Crystal; Case; Theory; Remark; Distance from Al to its nearest bonded O neighbour [Å]; Distance from Al to its farthest bonded O neighbor [Å]; Distance from surface Al to the bonded Br atom of the adsorbate [Å]
pristine α-Al2O3(0001); "surface Al atom (bonded to 3 O, and to Br of the adsorbate; 0.4 Å above the adsorbate-free surface's top heavy atom; one of 3 alike) beside reacted SiBr4 (split into Br3Si (on Al and O) and Br (on Al)), adsorbed at an areal density of 0.73/nm²"; r2SCAN+rVV10; other products may be lower; 1.70; 1.81; 2.44